DFT results

Crystal  Space group  Case  Functional  Harmonic mean of the directional hole effective masses [m_e]
PbMg2Se2Te  Immm  +2.25% uniaxial strain along [001]  mTASK  0.150
Si4H8N2S2  C2/c  -  r2SCAN+rVV10  4.179